Calculated properties

When the reaction cyclo[CH(SiH)CHCHCHCH]* → cyclo[CH(Si)CHCHCHCH]* + H* on Ni/Si-terminated NiSi(010) (axes b < a < c) is calculated with harmonic transition-state theory on r2SCAN+rVV10//rev-vdW-DF2 (remark: the same calculation in rev-vdW-DF2 missed its lab check on barriers), the log10 of the forward rate constant in s⁻¹ (200 °C) is 7.0, the log10 of the forward rate constant in s⁻¹ (300 °C) is 8.1 and the log10 of the forward rate constant in s⁻¹ (400 °C) is 8.9.
We ran harmonic transition-state theory on rev-vdW-DF2 on the reaction SiClF3* → SiF3* + Cl* on Ru/Si-terminated CsCl-type RuSi(110) (remark: this method missed its lab check on barriers) and found that its log10 of the forward rate constant in s⁻¹ (200 °C) is 5.9, its log10 of the forward rate constant in s⁻¹ (300 °C) is 6.9, its log10 of the forward rate constant in s⁻¹ (400 °C) is 7.7, its log10 of the backward rate constant in s⁻¹ (300 °C, per site at unit coverages) is 0.7 and its log10 of the reaction probability per collision from the gas (300 °C) is -6.7.
We ran harmonic transition-state theory on rev-vdW-DF2 on the reaction Al(CH3)(Cp)* → Al(Cp)* + CH3* on Al-terminated Al3Ta(110) (remark: this method missed its lab check on barriers) and found that its log10 of the forward rate constant in s⁻¹ (200 °C) is 8.0, its log10 of the forward rate constant in s⁻¹ (300 °C) is 8.9, its log10 of the forward rate constant in s⁻¹ (400 °C) is 9.5 and its log10 of the backward rate constant in s⁻¹ (300 °C, per site at unit coverages) is 9.8.
When the reaction Ni(iPr-amd)2* → Ni(CH3CH(CH3)NC(CH3)NC(CH3)CH3)(iPr-amd)* + H* on Al/Ni-terminated NiAl(110) precovered with 21.9 Ni per nm² (1.64 nm² cell, iPr-amd: N,N'-diisopropylacetamidinate) is calculated with harmonic transition-state theory on r2SCAN+rVV10//rev-vdW-DF2 (remark: the same calculation in rev-vdW-DF2 missed its lab check on clean surfaces' barriers; may include the slab's own magnetism; the barrier may be far too high, as the path may not begin at the reactant's lowest pose; the surface itself rearranges; may be too fast, as any rise to the separated fragments isn't counted), the log10 of the forward rate constant in s⁻¹ (200 °C) is 2.5, the log10 of the forward rate constant in s⁻¹ (300 °C) is 4.2 and the log10 of the forward rate constant in s⁻¹ (400 °C) is 5.3.
We ran harmonic transition-state theory on rev-vdW-DF2 on the reaction Ti(CH3NCH2)(N(CH3)2)Cl2* → Ti(N(CH3)2)Cl2* + CH3NCH2* on Si/Ti-terminated C54-TiSi2(131) (axes a < b < c) (remark: this method missed its lab check on barriers) and found that its log10 of the forward rate constant in s⁻¹ (200 °C) is 9.6, its log10 of the forward rate constant in s⁻¹ (300 °C) is 10.1, its log10 of the forward rate constant in s⁻¹ (400 °C) is 10.5 and its log10 of the backward rate constant in s⁻¹ (300 °C, per site at unit coverages) is 2.8.
We ran harmonic transition-state theory on rev-vdW-DF2 on the Rh(211) surface reaction between an adsorbed hfac ligand and HCOOH* that produces H(hfac)* and HCOO* (Hhfac: hexafluoroacetylacetone (enol), hfac: hexafluoroacetylacetonate) (remark: this method missed its lab check on barriers) and found that its log10 of the forward rate constant in s⁻¹ (200 °C, per site at unit coverages) is 10.7, its log10 of the forward rate constant in s⁻¹ (300 °C, per site at unit coverages) is 10.9, its log10 of the forward rate constant in s⁻¹ (400 °C, per site at unit coverages) is 11.1 and its log10 of the backward rate constant in s⁻¹ (300 °C, per site at unit coverages) is 5.9.
When the dissociation of adsorbed CCHCHCCCH2CC into adsorbed CCHCHCCCHCC and H on Ir(211) is calculated with harmonic transition-state theory on optB88-vdW//rev-vdW-DF2 (remark: the same calculation in rev-vdW-DF2 missed its lab check on barriers), the log10 of the forward rate constant in s⁻¹ (200 °C) is 2.7, the log10 of the forward rate constant in s⁻¹ (300 °C) is 4.5, the log10 of the forward rate constant in s⁻¹ (400 °C) is 5.9 and the log10 of the backward rate constant in s⁻¹ (300 °C, per site at unit coverages) is 4.7.
We ran harmonic transition-state theory on rev-vdW-DF2 on the reaction CH3C(C)CH* → CH3C(C)C* + H* on Ni(111) (remark: this method missed its lab check on barriers) and found that its log10 of the forward rate constant in s⁻¹ (200 °C) is 6.3, its log10 of the forward rate constant in s⁻¹ (300 °C) is 7.5, its log10 of the forward rate constant in s⁻¹ (400 °C) is 8.4 and its log10 of the backward rate constant in s⁻¹ (300 °C, per site at unit coverages) is 7.7.
When the reaction Ru(EtCp)(dmpd)* → Ru(cyclo[C(CHCH3)CHCHCHCH])(dmpd)* + H* on Ru(0001) precovered with 0.6 dmpd per nm² (1.59 nm² cell, dmpd: 2,4-dimethylpentadienyl) is calculated with harmonic transition-state theory on RPBE//rev-vdW-DF2 (remark: may be too fast, as any rise to the separated fragments isn't counted; the reactant is unbound in this method, so this means little), the log10 of the forward rate constant in s⁻¹ (200 °C) is 7.1, the log10 of the forward rate constant in s⁻¹ (300 °C) is 8.1 and the log10 of the forward rate constant in s⁻¹ (400 °C) is 8.8.
We ran harmonic transition-state theory on optB88-vdW//rev-vdW-DF2 on IrCl(CO)* decomposition to IrCl* + CO* on an Si-terminated IrSi(011) slab with axes labelled so that b < a < c (remark: the same calculation in rev-vdW-DF2 missed its lab check on barriers) and found that its log10 of the forward rate constant in s⁻¹ (200 °C) is 1.4, its log10 of the forward rate constant in s⁻¹ (300 °C) is 3.3, its log10 of the forward rate constant in s⁻¹ (400 °C) is 4.7 and its log10 of the backward rate constant in s⁻¹ (300 °C, per site at unit coverages) is 8.5.
We ran harmonic transition-state theory on r2SCAN+rVV10//rev-vdW-DF2 on the reaction Cu(dmap)2* → Cu(CH3N(CH3)CH2C(CH3)O)(dmap)* + H* on Al-terminated θ-CuAl2(001) precovered with 5.5 CH3 per nm² (1.83 nm² cell, dmap: 1-dimethylamino-2-propoxide) (remark: the same calculation in rev-vdW-DF2 missed its lab check on clean surfaces' barriers; the surface itself rearranges; the layer rearranges into a higher form than its reference, and a lower one may exist; may be too fast, as any rise to the separated fragments isn't counted) and found that its log10 of the forward rate constant in s⁻¹ (200 °C) is -4.7, its log10 of the forward rate constant in s⁻¹ (300 °C) is -1.6, its log10 of the forward rate constant in s⁻¹ (400 °C) is 0.7 and its log10 of the reaction probability per collision from the gas (300 °C, if the layer doesn't block it) is 0.0.
We ran harmonic transition-state theory on RPBE//rev-vdW-DF2 on conversion of the ring species cyclo[CCHCHCHCHCH]* to cyclo[CCCHCHCHCH]* with release of H* onto Mo(110) and found that its log10 of the forward rate constant in s⁻¹ (200 °C) is 5.0, its log10 of the forward rate constant in s⁻¹ (300 °C) is 6.5, its log10 of the forward rate constant in s⁻¹ (400 °C) is 7.5 and its log10 of the backward rate constant in s⁻¹ (300 °C, per site at unit coverages) is -1.8.
When the elementary step Al(acac)(N(CH3)2)2* → Al(acac)(N(CH3)2)* + N(CH3)2* over IrAl(110) with mixed Al/Ir termination (acac: acetylacetonate) is calculated with harmonic transition-state theory on RPBE//rev-vdW-DF2 (remark: the reactant is unbound in this method, so this means little), the log10 of the forward rate constant in s⁻¹ (200 °C) is 6.6, the log10 of the forward rate constant in s⁻¹ (300 °C) is 7.8 and the log10 of the forward rate constant in s⁻¹ (400 °C) is 8.7.
When *H2O + *I → *HI + *OH on the mixed Al/Sc-terminated Al3Sc(111) surface is calculated with harmonic transition-state theory on rev-vdW-DF2 (remark: this method missed its lab check on barriers), the log10 of the forward rate constant in s⁻¹ (200 °C, per site at unit coverages) is 2.4, the log10 of the forward rate constant in s⁻¹ (300 °C, per site at unit coverages) is 3.8, the log10 of the forward rate constant in s⁻¹ (400 °C, per site at unit coverages) is 4.8 and the log10 of the backward rate constant in s⁻¹ (300 °C, per site at unit coverages) is 9.2.
When the dissociation of adsorbed Ti(NH3)Br into adsorbed Ti(NH2)Br and H on the N/Ti-terminated TiN(100) surface is calculated with harmonic transition-state theory on r2SCAN+rVV10//rev-vdW-DF2 (remark: the same calculation in rev-vdW-DF2 missed its lab check on barriers), the log10 of the forward rate constant in s⁻¹ (200 °C) is 7.8, the log10 of the forward rate constant in s⁻¹ (300 °C) is 8.5, the log10 of the forward rate constant in s⁻¹ (400 °C) is 9.0 and the log10 of the backward rate constant in s⁻¹ (300 °C, per site at unit coverages) is -0.6.
When the decomposition HCO* → CO* + H* over Si-terminated PtSi(011), indexed with b < a < c is calculated with harmonic transition-state theory on RPBE//rev-vdW-DF2, the log10 of the forward rate constant in s⁻¹ (200 °C) is 10.3, the log10 of the forward rate constant in s⁻¹ (300 °C) is 11.1, the log10 of the forward rate constant in s⁻¹ (400 °C) is 11.6 and the log10 of the backward rate constant in s⁻¹ (300 °C, per site at unit coverages) is 6.5.
When the reaction AlH2(acac)* → AlH(acac)* + H* on Al-terminated RuAl(100) (acac: acetylacetonate) is calculated with harmonic transition-state theory on RPBE//rev-vdW-DF2, the log10 of the forward rate constant in s⁻¹ (200 °C) is 7.4, the log10 of the forward rate constant in s⁻¹ (300 °C) is 8.5, the log10 of the forward rate constant in s⁻¹ (400 °C) is 9.3, the log10 of the backward rate constant in s⁻¹ (300 °C, per site at unit coverages) is 9.8 and the log10 of the reaction probability per collision from the gas (300 °C) is -0.2.
We ran harmonic transition-state theory on rev-vdW-DF2 on the dissociation of adsorbed CH3C(CH3)NCCHN into adsorbed CH3C(CH2)NCCHN and H on the Co/Si-terminated CoSi(100) surface (remark: this method missed its lab check on barriers) and found that its log10 of the forward rate constant in s⁻¹ (200 °C) is 7.4, its log10 of the forward rate constant in s⁻¹ (300 °C) is 8.3, its log10 of the forward rate constant in s⁻¹ (400 °C) is 8.9 and its log10 of the backward rate constant in s⁻¹ (300 °C, per site at unit coverages) is 8.8.
When the reaction AlF* + H* → Al* + HF* on Al-terminated γ-TiAl(110) is calculated with harmonic transition-state theory on RPBE//rev-vdW-DF2 (remark: the saddle has no imaginary mode on a rigid slab), the log10 of the forward rate constant in s⁻¹ (200 °C, per site at unit coverages) is -14.7, the log10 of the forward rate constant in s⁻¹ (300 °C, per site at unit coverages) is -9.7, the log10 of the forward rate constant in s⁻¹ (400 °C, per site at unit coverages) is -6.2 and the log10 of the backward rate constant in s⁻¹ (300 °C, per site at unit coverages) is 10.0.
When the reaction Rh(CH3CH(CH2)CH3)F2* → Rh(CH3CH(CH2)CH3)F* + F* on Al/Rh-terminated RhAl(110) is calculated with harmonic transition-state theory on rev-vdW-DF2 (remark: this method missed its lab check on barriers; further bonds break past the saddle), the log10 of the forward rate constant in s⁻¹ (200 °C) is 7.5, the log10 of the forward rate constant in s⁻¹ (300 °C) is 8.5, the log10 of the forward rate constant in s⁻¹ (400 °C) is 9.2 and the log10 of the backward rate constant in s⁻¹ (300 °C, per site at unit coverages) is 5.5.
When the surface reaction MoO(NH)Cl3(ads) + H(ads) → MoO(NH)Cl2(ads) + HCl(ads) on Mo/N-terminated β-Mo2N(001) is calculated with harmonic transition-state theory on optB88-vdW//rev-vdW-DF2 (remark: the same calculation in rev-vdW-DF2 missed its lab check on barriers; a much lower path may exist; only an estimate, as no saddle converged), the log10 of the forward rate constant in s⁻¹ (200 °C, per site at unit coverages) is -5.7, the log10 of the forward rate constant in s⁻¹ (300 °C, per site at unit coverages) is -2.3 and the log10 of the forward rate constant in s⁻¹ (400 °C, per site at unit coverages) is 0.1.
When the (Cp)* → CHCHCHCHCH* step on the Co(0001) surface is calculated with harmonic transition-state theory on optB88-vdW//rev-vdW-DF2 (remark: the same calculation in rev-vdW-DF2 missed its lab check on barriers), the log10 of the forward rate constant in s⁻¹ (200 °C) is 4.1, the log10 of the forward rate constant in s⁻¹ (300 °C) is 5.6, the log10 of the forward rate constant in s⁻¹ (400 °C) is 6.6 and the log10 of the backward rate constant in s⁻¹ (300 °C) is 8.5.
We ran harmonic transition-state theory on optB88-vdW//rev-vdW-DF2 on SiClF2* → SiF2* + Cl* on the Si-terminated Mo3Si(110) surface (remark: the same calculation in rev-vdW-DF2 missed its lab check on barriers) and found that its log10 of the forward rate constant in s⁻¹ (200 °C) is 8.4, its log10 of the forward rate constant in s⁻¹ (300 °C) is 9.2, its log10 of the forward rate constant in s⁻¹ (400 °C) is 9.8 and its log10 of the backward rate constant in s⁻¹ (300 °C, per site at unit coverages) is 12.0.
We ran harmonic transition-state theory on rev-vdW-DF2 on OSiO* → SiO* + O* on the Si-terminated NiSi2(111) surface (remark: this method missed its lab check on barriers) and found that its log10 of the forward rate constant in s⁻¹ (200 °C) is -6.0, its log10 of the forward rate constant in s⁻¹ (300 °C) is -2.5, its log10 of the forward rate constant in s⁻¹ (400 °C) is -0.1 and its log10 of the backward rate constant in s⁻¹ (300 °C, per site at unit coverages) is 8.3.
We ran harmonic transition-state theory on r2SCAN+rVV10//rev-vdW-DF2 on Ta(CH3)2Cl2(ads) → Ta(CH3)Cl2(ads) + CH3(ads) on TaSi2(10-12) with Si termination (remark: the same calculation in rev-vdW-DF2 missed its lab check on barriers; the surface itself rearranges; the saddle has no imaginary mode on a rigid slab; the saddle is mainly another motion than the bond's breaking) and found that its log10 of the forward rate constant in s⁻¹ (200 °C) is 8.8, its log10 of the forward rate constant in s⁻¹ (300 °C) is 9.5, its log10 of the forward rate constant in s⁻¹ (400 °C) is 10.0 and its log10 of the backward rate constant in s⁻¹ (300 °C, per site at unit coverages) is -3.2.
When SiBr2N(CH3)2(a) → SiBrN(CH3)2(a) + Br(a) on the Si-terminated (112) face of the tetragonal polymorph of MoSi2 is calculated with harmonic transition-state theory on optB88-vdW//rev-vdW-DF2 (remark: the same calculation in rev-vdW-DF2 missed its lab check on barriers), the log10 of the forward rate constant in s⁻¹ (200 °C) is 11.5, the log10 of the forward rate constant in s⁻¹ (300 °C) is 11.7, the log10 of the forward rate constant in s⁻¹ (400 °C) is 11.8 and the log10 of the backward rate constant in s⁻¹ (300 °C, per site at unit coverages) is 9.5.
When the reaction Co(Cp)* + H* → Co* + CpH* on Al/Co-terminated CoAl(110) is calculated with harmonic transition-state theory on optB88-vdW//rev-vdW-DF2 (remark: the same calculation in rev-vdW-DF2 missed its lab check on barriers; the saddle is only one stage's, and another may be higher; the barrier may be too low, as DFT didn't follow the whole path; DFT didn't follow the whole path), the log10 of the forward rate constant in s⁻¹ (200 °C, per site at unit coverages) is -9.1, the log10 of the forward rate constant in s⁻¹ (300 °C, per site at unit coverages) is -5.4 and the log10 of the forward rate constant in s⁻¹ (400 °C, per site at unit coverages) is -2.8.
We ran harmonic transition-state theory on rev-vdW-DF2 on SiH2F2* -> SiHF2* + H* on δ-Ni2Si(100) with Ni termination, in the b < a < c setting (remark: this method missed its lab check on barriers; it probably has a faster way to split) and found that its log10 of the forward rate constant in s⁻¹ (200 °C) is 12.1, its log10 of the forward rate constant in s⁻¹ (300 °C) is 12.3, its log10 of the forward rate constant in s⁻¹ (400 °C) is 12.4, its log10 of the backward rate constant in s⁻¹ (300 °C, per site at unit coverages) is 12.2 and its log10 of the reaction probability per collision from the gas (300 °C) is 0.0.
We ran harmonic transition-state theory on optB88-vdW//rev-vdW-DF2 on N(CH3)3 transfer from adsorbed AlH(N(CH3)3) to the Cu(111) surface (leaving adsorbed AlH) (remark: the same calculation in rev-vdW-DF2 missed its lab check on barriers) and found that its log10 of the forward rate constant in s⁻¹ (200 °C) is 6.9, its log10 of the forward rate constant in s⁻¹ (300 °C) is 8.1, its log10 of the forward rate constant in s⁻¹ (400 °C) is 8.8 and its log10 of the backward rate constant in s⁻¹ (300 °C, per site at unit coverages) is 10.0.
When the reaction Al(CH3)2Br* → Al(CH3)2* + Br* on Al-terminated Al3Ti(110) is calculated with harmonic transition-state theory on optB88-vdW//rev-vdW-DF2 (remark: the same calculation in rev-vdW-DF2 missed its lab check on barriers; an adsorbate has partly split; only an estimate, as no saddle converged), the log10 of the forward rate constant in s⁻¹ (200 °C) is 13.0, the log10 of the forward rate constant in s⁻¹ (300 °C) is 13.0 and the log10 of the forward rate constant in s⁻¹ (400 °C) is 12.9.